First-principles data

Calculations on AlAs3Ga4N2 [#160] (at p = 5 GPa) with r2SCAN+rVV10 yield a near-Fermi-level density of states (DOS, window half-width ≈ 0.2 eV) of 0.058 states/eV per atom.